## mono-H-terminated Si(100)-(2×1) (one H bonded to each dimer atom), etch step (*Ge)2(*GeH)SiF + HF(g) + H2O(g) → (*Ge)2SiF2 + *GeH2 + H2O(g) (HF breaking the Si-Ge dimer bond, with H2O as the proton's relay; Ge in place of three of the site's Si neighbours), periodic surface cell, 1.18 nm² in area
rev-vdW-DF2//r2SCAN+rVV10 results
remark: r2SCAN+rVV10 missed its lab check on barriers; a higher saddle may lie on the way; a lower path may exist; the saddle covers only a later part of the step; the saddle covers only part of the step
reverse reaction barrier with the products still adsorbed: 1.58 eV